Computed values

Q: What does DFT (PBEsol) give for Ag_Ru in AlRu2Ti (space group P4/mmm) (Ag doping level: 25%)?
A: The D(E) averaged from about 0.4 eV below to about 0.4 eV above EF is 0.374 states/eV per atom.

Task: estimate the DFT (PBE) result for CdZnO2 (space group P-4m2).
Answer: computed gap between the highest occupied and lowest unoccupied levels 0.000 eV

Task: estimate the DFT (PBEsol) result for neutral H_i in Al5GaN6 (space group Cm) (supercell size: 36 atoms, reference: pure elements) (remark: doubtful: it includes the strain energy of another functional's geometry).
Answer: defect formation energy 3.02 eV

Task: estimate the DFT (PBE) result for a neutral Ca vacancy in CaSc2CO2 (space group I4/mmm) (30-atom cell) (remark: doubtful).
Answer: total spin magnetic moment of the cell 0.222 μ_B and largest atomic spin magnetic moment 0.034 μ_B